First-principles data

SevenNet-0+D3(BJ) (machine-learned potential) gives InAl2Se3 (space group C2/m) a bulk modulus B_0 of 26 GPa.
PET-OMat-S (machine-learned potential) predicts that Y₂Ge₃ (yttrium germanide) (space group Immm) has a bulk modulus B_0 of 72 GPa.
PET-OMAD-S (machine-learned potential) gives intermetallic Zr₂InGa₂ (space group P4/mbm) a bulk modulus B_0 of 103 GPa.
PET-OMat-S (machine-learned potential) gives intermetallic IrCo (space group I4₁/amd) a bulk modulus B_0 of 182 GPa.
PET-OMAD-S+D3(BJ) (machine-learned potential) predicts that Al₂Se₅ (aluminum selenide) (space group C2/m) has a bulk modulus B_0 of 31 GPa.
rigid-ion Morse (force field) gives Ba₅SrTiO₈ (barium strontium titanium oxide) (space group Immm) a bulk modulus B_0 of 61 GPa.
r²SCAN gives ScHfIr2 (space group Immm) a bulk modulus B_0 of 201 GPa.
PET-OMat-S (machine-learned potential) predicts that intermetallic Ru₆Co₈CuAg (space group P1) has a bulk modulus B_0 of 194 GPa.
PET-OMat-S (machine-learned potential) predicts that Ga₂Al₂BN₅ (space group Imm2) has a bulk modulus B_0 of 205 GPa.
PET-OMat-S (machine-learned potential) predicts that intermetallic MnPd₃PtZn₃ (space group Pmmm) has a bulk modulus B_0 of 143 GPa.
MACE-MPA-0 (machine-learned potential) predicts that KNa₂LaI₆ (potassium sodium lanthanum iodide) (space group R3) has a bulk modulus B_0 of 12 GPa.
MACE-MPA-0 (machine-learned potential) predicts that Ag₄SnSe₅ (silver tin selenide) (space group I4/m) has a bulk modulus B_0 of 53 GPa.
GGA-PBEsol gives Y2Ir2O7 (space group Fd-3m) a bulk modulus B_0 of 217 GPa.
PET-OMat-S (machine-learned potential) gives intermetallic EuMgAl₃ (space group F222) a bulk modulus B_0 of 51 GPa.
SevenNet-l3i5 (machine-learned potential) gives Ta₃NbN₄O₄ (space group C2) a bulk modulus B_0 of 205 GPa.
r²SCAN predicts that intermetallic Pd₄Pt₂AlIn (space group I4/mmm) has a bulk modulus B_0 of 191 GPa.
GGA-PBEsol gives TlInAl₂Po₄ (space group I422) a bulk modulus B_0 of 27 GPa.
GGA-PBEsol gives In₂Al₃GaP₄As₂ (space group C2) a bulk modulus B_0 of 75 GPa.
MACE-MPA-0 (machine-learned potential) gives Mo₂IrNiGe₂ (molybdenum iridium nickel germanide) (space group P4̄m2) (remark: doubtful: the cell is unstable against strain in DFT) a bulk modulus B_0 of 207 GPa.
GGA-PBEsol gives BeSe₂ (beryllium selenide) (space group Pa3̄) a bulk modulus B_0 of 80 GPa.
PET-MAD-S 1.6 (machine-learned potential) predicts that Ta3W4N7 (space group P-6m2) has a bulk modulus B_0 of 296 GPa.
HSEsol predicts that intermetallic NbVNi₆ (space group P6̄m2) has a bulk modulus B_0 of 253 GPa.
GGA-PBEsol predicts that Fe4Ni5 (space group I4/mmm) has a bulk modulus B_0 of 211 GPa.
SevenNet-0+D3(BJ) (machine-learned potential) gives ZrHf2Se3S3 (space group Cm) a bulk modulus B_0 of 34 GPa.
PET-MAD-S 1.6 (machine-learned potential) gives intermetallic Au₇Cd₂Ag (space group Cm) a bulk modulus B_0 of 107 GPa.
GFN1-xTB (tight binding) gives Bi₃Te₂Se₂ (space group C2/m) (remark: doubtful: it relaxed to a cell whose proportions differ from the given one's by over 8%) a bulk modulus B_0 of 58 GPa.
HSE gives Sc7Hf2 (space group P-31m) a bulk modulus B_0 of 64 GPa.
r²SCAN gives SrCaB₄C₄ (space group I422) a bulk modulus B_0 of 138 GPa.
SevenNet-l3i5 (machine-learned potential) gives intermetallic Rh₅Co₈Ni₃ (space group P3m1) a bulk modulus B_0 of 222 GPa.
GGA-PBEsol gives Sc₂In₂S (scandium indium sulfide) (space group R3̄m) a bulk modulus B_0 of 70 GPa.
GGA-PBEsol gives Mg2C (space group Fm-3m) a bulk modulus B_0 of 95 GPa. Experiment gives it a bulk modulus of 87 GPa (cubic).
PET-OMAD-S (machine-learned potential) gives AgCu9 (space group P4/mmm) a bulk modulus B_0 of 147 GPa.